formula & space group & case & method & result & experiment \\
\hline
beta-Ti$_{4}$Bi$_{2}$O$_{11}$ & - & - & r2SCANh & net moment 0.00 μB per atom & - \\
Sr3Au4Ga4 & Immm & - & r2SCAN & volume 23.8 Å³ per atom & - \\
InHg$_{2}$CuS$_{4}$ & Pmn2$_{1}$, No. 31 & - & r2SCAN & density 6.26 g/cm³; energy above competing phases 16 meV/atom; cohesive energy 2.79 eV/atom & - \\
Cd$_{2}$GeSiAs$_{4}$ & I-4, No. 82 & - & HSE06 & net moment 0.00 μB per atom & - \\
Hf3Zr5N8 & R-3m & (01-12) surface, slab: large & r2SCAN & adsorption energy of OH by r2SCAN -1.84 eV & - \\
CuLaPbS$_{3}$ & Pnma, No. 62 & - & HSE06 & computed band gap 2.33 eV & CuLaPbS3 (orthorhombic): band gap 1.5 eV (approximate) \\
BeOsMo & Pnma, No. 62 & - & r2SCAN & energy of formation -0.15 eV per atom & - \\
orthorhombic GeS & - & - & optB88-vdW & energy of formation -0.35 eV per atom & formation enthalpy -69 kJ/mol (298 K) \\
PtHfSi (210) surface & Pnma, No. 62 & - & PBEsol & surface energy 2.02 J/m² & - \\
ZnPt$_{5}$As & P4/mmm, No. 123 & - & r2SCAN & energy of formation -0.35 eV per atom & - \\
Ag$_{2}$Pd$_{3}$Ba & Cmmm, No. 65 & - & r2SCAN & energy of formation -0.37 eV per atom & - \\
MgSr$_{2}$BaSi$_{2}$O$_{8}$ & P-3m1, No. 164 & - & a search for hops corrected in HSE06 (with a learned potential, which alone relaxed some or all structures) & migration barrier for interstitial H along the easiest path, by HSE06 0.67 eV & - \\